formula & space group & method & result \\
\hline
Sr2RhPt3Ga4 & P-4m2 & DFT-r2SCAN & maximum ρλ over the transport axes 31.0 ×10⁻¹⁶ Ω m² \\
Ba2PdAu4Ge3 & P-4m2 & DFT-r2SCAN & maximum ρλ over the transport axes 51.2 ×10⁻¹⁶ Ω m² \\
Al4 Ge1 Pt3 Y2 & No. 115 & DFT-r2SCAN & maximum ρλ over the transport axes 37.2 ×10⁻¹⁶ Ω m² \\
Ho2 Si4 Ti3 & No. 92 & DFT-r2SCAN & maximum ρλ over the transport axes 53.6 ×10⁻¹⁶ Ω m²; transport spin polarization 9 % \\